Computed values

Crystal, Space group, Case, measured, Method, Remark, Magnetic moment per atom [μB/atom]
vanadium iron silicide (VFe2Si), Fm-3m, -, -, PBEsol, -, 0.20
calcium chromium nickel oxide (CaCr3Ni4O12), Im-3, -, -, PBE+U, -, 0.60
cobalt manganese antimonide (CoMnSb), I-4m2, -, CoMnSb (Fm-3m superstructure of C1b): saturation moment per atom 1.27 μB (stoichiometric bulk sample), WC, not the ground state, 0.00
Sr2CrGeO6, Fm-3m, -, -, LDA, -, 0.20
tin iron germanide (SnFeGe), Ima2, FM spin arrangement, -, PBE, -, 0.42
Li2CoGeO4, P2/m, -, -, PBE, -, 0.38
Mn-Fe-Pt-Ni compound MnFePtNi, P4mm, -, -, revTPSS, -, 1.88
lead zirconium vanadium oxide (Pb5ZrV4O15), Pmm2, -, -, r2SCAN, -, 0.00
vanadium manganese boride (V8Mn15B6), Fm-3m, -, -, PBE, -, 0.03
manganese titanium chloride (MnTiCl6), -, "2D slab, biaxial strain ε_∥ = -2.4%", -, PBE, -, 0.62
niobium titanium tin oxide (NbTi2SnO8), Imm2, -, -, WC, -, 0.00
ScMn6Sn3Si3, P-6m2, "+2.4% biaxial strain in the (0001) plane, other dimensions held", -, PBEsol, -, 0.91
manganese tungsten antimonide (MnWSb2), P-3m1, under 3 GPa, -, PBE, -, 0.78
RuCoPdNi, Pmmm, -, -, PW91, -, 1.00
tungsten iron cobalt carbide (W3FeCo2C), Fd-3m, -, -, PBE, -, 0.55
lithium silver vanadium fluoride (Li3AgV2F12), P1, -, -, PBE+U, -, 0.11